Computed values

cubic BAs (F-43m), interstitial H, charge +1, Cs symmetry; r2SCAN meta-GGA; bond length r(H–B) at the defect centre (64-site cell, one-point Brillouin-zone sampling) 1.255 Å; net integrated spin magnetization 0 μB